Computed values

We ran r2SCAN+rVV10 on a single W adatom at a B step (with a triangular microfacet) of Ir(111) (remark: the adatom is metastable, as it's lower once it enters or rearranges the surface; the program warned about an electronic state) and found that its d(Ir)_min at the bottom of the step is 2.46 Å, its net Bader charge at the bottom of the step is 1.00 e and its absolute Hirshfeld spin moment at the foot of the step is 0.00 Bohr magnetons.